First-principles data

According to DFT-PBEsol, AlN (wurtzite), Mg content 16.7% and Hf content 16.7% of cation sites ((0001) layer biaxially strained by +3%, one Al32Mg8Hf8N48 quasirandom cell, no configurational averaging) (remark: the same calculation in r2SCAN+rVV10 missed its lab check) has an ε∞ perpendicular to c of 5.27 and an extraordinary component of the high-frequency dielectric tensor, E ∥ c of 5.66.
At the DFT (LDA) level, AlN (wurtzite), Zn content 16.7% and Si content 16.7% of cation sites ((0001) layer biaxially strained by +3%, one Al32Zn8Si8N48 quasirandom cell, no configurational averaging) (remark: the same calculation in r2SCAN+rVV10 missed its lab check) shows an ε∞ perpendicular to c of 4.86 and an extraordinary component of the high-frequency dielectric tensor, E ∥ c of 5.00.
According to DFT-r2SCAN, wurtzite ZnO with In on 12.5% of the cation sites and compensating vacancies on 6.25% of the cation sites (stress-free, one quasi-random Zn39In6O48 cell) (remark: the same calculation in r2SCAN+rVV10 missed its lab check) has an ε∞ perpendicular to c of 4.40 and an extraordinary component of the high-frequency dielectric tensor, E ∥ c of 4.45.
At the DFT-PBEsol level, wurtzite AlN alloyed with B at 16.7% of the cation sites (fully relaxed Al40B8N48 supercell, one special quasi-random structure) (remark: the same calculation in r2SCAN+rVV10 missed its lab check) shows an ε∞ perpendicular to c of 4.69 and an extraordinary component of the high-frequency dielectric tensor, E ∥ c of 4.90.